Ni interstitial in carbon-doped oxide (SiCOH) with CH3:Si = 2:3 (in the 0 charge state, mean over the most stable site of each cell) was studied in DFT-r2SCAN (remark: not checked against measurements; the glass is a bond-switching model), where its solution energy (against bulk Ni) equals 2.84 eV and its solution energy (against a free Ni atom) equals -1.75 eV.

Within harmonic transition-state theory on r²SCAN+rVV10//rev-vdW-DF2, the surface reaction AlH(CH<sub>3</sub>)<sub>2</sub>I* + Cu* → Al(CH<sub>3</sub>)<sub>2</sub>I* + CuH* on the Al-terminated (001) surface of θ-CuAl<sub>2</sub> (remark: the same calculation in rev-vdW-DF2 missed its lab check on barriers; only an estimate, as no saddle converged) is found to have a log10 of the backward rate constant in s⁻¹ (300 °C, per site at unit coverages) of 5.8.

loss of one Br atom from adsorbed SiHBr<sub>2</sub> to the surface, forming SiHBr* and Br*, on Si-terminated Mo<sub>3</sub>Si(110) was studied in optB88-vdW//rev-vdW-DF2 (remark: not checked against measurements), where its reaction energy (each species adsorbed separately) equals -0.01 eV.

Within DFT-r2SCAN, a substitutional tantalum impurity at the gallium site in β-Ga<sub>2</sub>O<sub>3</sub> (minimum-energy configuration at every charge state) (remark: not checked against measurements) is found to have a relaxation volume (charge +1, Fermi level at the valence band top) of 6.7 Å³ and a relaxation volume (charge +1, Fermi level at the conduction band bottom) of 13.9 Å³.

Al<sub>2</sub>Zr<sub>3</sub> in P4<sub>2</sub>/mnm was studied in rev-vdW-DF2 (remark: not checked against measurements), where its harmonic free energy of formation at 200 °C equals -0.384 eV/atom, its harmonic free energy of formation at 300 °C equals -0.381 eV/atom and its harmonic free energy of formation at 400 °C equals -0.378 eV/atom.

Within r²SCAN-D4//PBE0-D3(BJ), the gas-phase reaction BH2N(C(CH3)(NCH3))(CH3) → CH3NC(CH3)NCH2 + BH3 (remark: not checked against measurements) is found to have a reaction enthalpy at 298 K of 279.6 kJ/mol.

A substitutional rhodium impurity at the silicon site in β-Si<sub>3</sub>N<sub>4</sub> in P6<sub>3</sub>/m (net magnetization 3 μB (q = -2), 2 μB (q = -3), metastable geometry for q = -3) was studied in DFT-r2SCAN (remark: a lower electronic state was found; one charge is never the lowest (negative U); one vibration describes it poorly; from an extrapolated curve; such barriers missed their lab check, and real ones can be far lower), where its classical capture barrier from the configuration-coordinate curves (hole capture at charge -3) equals 2.49 eV.

Within r²SCAN with spin–orbit coupling + Boltzmann transport with a constant mean free path, Li2CuAs in P63/mmc (r2SCAN structure) (remark: not checked against measurements) is found to have a transverse orbital magnetoresistance Δρ/ρ (averaged over three axes, with field times mean free path at 100 T nm) of 3.1 %, a transverse orbital magnetoresistance Δρ/ρ (averaged over three axes, with field times mean free path at 1000 T nm) of 74 %, a longitudinal orbital magnetoresistance Δρ/ρ (averaged over three axes, with field times mean free path at 100 T nm) of 0.14 % and a longitudinal orbital magnetoresistance Δρ/ρ (averaged over three axes, with field times mean free path at 1000 T nm) of 1.8 %.

scission of surface-bound CCC into surface-bound C2 and a carbon adatom on the Al termination of Al<sub>3</sub>Ti(110) was studied in rev-vdW-DF2 (remark: not checked against measurements), where its reaction energy (each species adsorbed separately) equals 1.58 eV.

gaseous GaOCl (name: chlorooxogallium) was studied in ωB97M-V//ωB97X-D3(BJ), where its Ga 4s share of the extra electron's orbital in the relaxed anion equals 35 %, its O 2p share of the extra electron's orbital in the relaxed anion equals 30 %, its Ga 4p share of the extra electron's orbital in the relaxed anion equals 14 %, its Cl 3p share of the extra electron's orbital in the relaxed anion equals 14 %, its share of the extra electron's orbital in the relaxed anion that lies outside the free atoms' occupied shells equals 7 % and its root-mean-square radius of the extra electron's orbital in the relaxed anion equals 2.0 Å.

A selenium substitutional in diamond cubic Si (defect charge +1, spin moment 1 μ<sub>B</sub>, phonon-electron scattering not included) was studied in r²SCAN + T-matrix and Boltzmann transport (remark: this method missed its lab check on dopants that give free carriers; leaves out scattering by the defect's spin or reorientation), where its lattice thermal conductivity at 300 K (1e17 defects/cm³) equals 164 W/(m K), its lattice thermal conductivity at 300 K (1e18 defects/cm³) equals 159 W/(m K), its lattice thermal conductivity at 300 K (1e19 defects/cm³) equals 131 W/(m K) and its lattice thermal conductivity at 300 K (1e20 defects/cm³) equals 71.9 W/(m K).

Within transition-state theory on optB88-vdW//r²SCAN+rVV10 (no better than guessing on published processes), the initial uptake of (2,4-dimethylpentadienyl)(ethylcyclopentadienyl)ruthenium after the inhibitor aniline (100 Pa; a full layer wherever it stays) on bare TiN(100) versus amorphous Si3N4 with 4.3 NH2 and 4.3 NH per nm² (precursor at 10 Pa) (remark: r2SCAN+rVV10 missed its lab check on sticking probabilities; first steps on ideal surfaces, not a film's selectivity; one patch of a glass that a learned potential made; the limits are for a further step that takes 1 s or no time; the slab has a lower form; this approach missed its lab check on selectivity; uptake on Si3N4 may be too low; uptake on TiN(100) is rough) is found to have a lower limit of log10 of the uptake rate on TiN(100) over that on Si3N4 (150 °C) of -57.1 and a upper limit of log10 of the uptake rate on TiN(100) over that on Si3N4 (150 °C) of -49.1.

the electron-induced cleavage of a free RhO(OH)<sub>2</sub> molecule into neutral RhO(OH), the OH⁺ fragment ion and 2 outgoing electrons was studied in B2GP-PLYP-D3(BJ)//ωB97X-D3(BJ) (remark: not checked against measurements), where its thermochemical threshold energy at 0 K equals 16.05 eV.

gaseous CuCl(thf) (name: chloro(tetrahydrofuran)copper) was studied in B2GP-PLYP-D3(BJ)//ωB97X-D3(BJ) (remark: not checked against measurements; the double hybrid and the other functionals disagree), where its adiabatic ionization energy equals 9.27 eV.

aluminum- and cerium-doped Pca2_1 HfO<sub>2</sub> with the two dopants on 12.5% and 6.25% of the cation sites respectively and 3.12% of the O sites vacant for charge compensation (fully relaxed, single Hf<sub>26</sub>Al<sub>4</sub>Ce<sub>2</sub>O<sub>62</sub> SQS) was studied in DFT-PBEsol, where its mean static permittivity (at fixed strain) equals 26.3, its static permittivity along the long axis a (at fixed strain) equals 21.6, its static permittivity along b (at fixed strain) equals 25.3 and its static permittivity along the polar axis c (at fixed strain) equals 32.1.

Within harmonic transition-state theory on rev-vdW-DF2, the step HI* + O* → OH* + I* on the (110) facet of W (remark: this method missed its lab check on barriers) is found to have a log10 of the forward rate constant in s⁻¹ (200 °C, per site at unit coverages) of 11.1, a log10 of the forward rate constant in s⁻¹ (300 °C, per site at unit coverages) of 11.4, a log10 of the forward rate constant in s⁻¹ (400 °C, per site at unit coverages) of 11.6 and a log10 of the backward rate constant in s⁻¹ (300 °C, per site at unit coverages) of 3.0.

Interstitial Al in Al3Ta in I4/mmm (D022 structure) was studied in RPBE + transition-state theory with r²SCAN vibrations (remark: the same calculation in r2SCAN missed its lab check on diffusion in compounds), where its log10 of the defect's own diffusion coefficient in cm²/s at 300 °C (along c) equals -14.9.

Within DFT-r2SCAN, W solute at the Σ5(210)[001] STGB in bcc Mo (substitutional at the most open Mo site, one solute per 0.89 nm²) (remark: this method missed its lab check) is found to have a segregation energy from a substitutional site in bulk Mo (negative if bound) of 0.11 eV.

Within DFT-r2SCAN, the I3 (T2) stacking fault on (0001) in Sc in P63/mmc (remark: rough) is found to have an expansion normal to the fault of 0.10 Å.

In(NMe2)3 adsorbed on bare amorphous InGaZnO4 (coverage 0.86 per nm², intact) was studied in r²SCAN+rVV10 (remark: one small patch, and a learned potential made the glass), where its net Bader charge on the adsorbate equals 0.26 e and its vacuum level shift on adsorption equals -1.59 eV.

Within DFT-r2SCAN, an O atom (bonded to 2 In and 1 Ga; 1.55 Å from the defect) at interstitial H (charge -1; as a hydroxyl; nearest metals Ga at 2.4 Å, Ga at 2.4 Å, Ga at 2.6 Å, In at 2.9 Å and In at 3.1 Å) in amorphous indium-gallium oxide (1:1 In:Ga) (remark: such values missed their lab check; a learned potential made the glass; it may ionize in a larger cell; metals trap two of the electrons, and in HSE06 such forms are almost never as stable as charge +1; includes a lasting rearrangement of the glass) is found to have a quadrupole coupling C_Q of ¹⁷O of 4.07 MHz and a field-gradient asymmetry η of 0.23.

the fragmentation of adsorbed CHOH into CH and OH adspecies on Si-terminated NiSi<sub>2</sub>(111) was studied in harmonic transition-state theory on r²SCAN+rVV10//rev-vdW-DF2 (remark: the same calculation in rev-vdW-DF2 missed its lab check on barriers), where its log10 of the forward rate constant in s⁻¹ (200 °C) equals 5.4, its log10 of the forward rate constant in s⁻¹ (300 °C) equals 6.6, its log10 of the forward rate constant in s⁻¹ (400 °C) equals 7.5 and its log10 of the backward rate constant in s⁻¹ (300 °C, per site at unit coverages) equals -5.0.

Within r²SCAN+rVV10, bis(acetylacetonato)dicarbonylruthenium adsorbed on a full inhibitor layer of acetic acid (bound by AcOH + OH* → C2H3O2* + H2O; 3.4 per nm²) on amorphous SiO2 with 4.1 OH per nm² (1.45 nm² cell) (remark: not checked against measurements; crowded by its periodic images; one patch of a glass that a learned potential made; the slab has a lower form) is found to have a molecular adsorption energy (negative if bound) of -1.06 eV.

The reaction SiHCl(g) + H* → SiH2Cl* (insertion in a surface bond) at a surface Ge atom next to Si on H-covered Si(001)-2×1 (2.36 nm² cell) was studied in transition-state theory on HSE06-D3(BJ)//r²SCAN+rVV10 (remark: not checked against measurements; a lower path may exist), where its log10 of the rate of crossing the barrier in s⁻¹ (from the gas at 1 Torr, per free site, 1000 °C) equals 4.5, its log10 of the rate constant of crossing the barrier in s⁻¹ (from the adsorbed state, 400 °C) equals 10.4, its log10 of the rate constant of crossing the barrier in s⁻¹ (from the adsorbed state, 600 °C) equals 11.0, its log10 of the rate constant of crossing the barrier in s⁻¹ (from the adsorbed state, 800 °C) equals 11.3 and its log10 of the rate constant of crossing the barrier in s⁻¹ (from the adsorbed state, 1000 °C) equals 11.6.